Simulation summary

Task: estimate the PBEsol result for hexagonal diamond Si in P63/mmc (+1% biaxial strain in the (10-10) plane, other dimensions held).
Answer: calculated lowest direct band-gap energy E_dir 0.911 eV
As measured, unstrained Si (Fd-3m) has a smallest direct gap of 3.38 eV (298 K, approximate, transition at zone centre, electromodulation reflectance).

Task: estimate the revPBE result for hafnium silicate (HfSiO4) in Cmmm (under uniaxial strain of +1.5% in the [001] direction).
Answer: calculated lowest direct band-gap energy E_dir 1.794 eV